| Crystal | System | Functional | Average Li–N bond length over 3 bonds to the defect Li [Å] |
|---|---|---|---|
| hexagonal gallium nitride | Mn_Ga-Li_Ga, Cs geometry, charge q = 0 | RPBE at r²SCAN's lattice | 1.970 |